Si-Si bond cleavage in SiH2(OH)-Si(OH)3 (a cluster model of silicon) by F⁻ in aqueous solution, 3 additional explicit water molecules, 1 M etchant, associative mechanism
functional: B3LYP-D4/C-PCM
remark: this method missed its lab check
Gibbs energy rise at 25 °C (between the two points that set ωB97M-V's barrier): 81.8 kJ/mol

gaseous SnMe2Br2, name: dibromodimethyltin
functional: binary-encounter-Bethe (BEB) theory on Hartree-Fock orbitals with an ωB97M-V threshold
remark: not checked against measurements
peak total electron-impact ionization cross section: 17.2 Å²
electron energy at the peak of the ionization cross section: 64 eV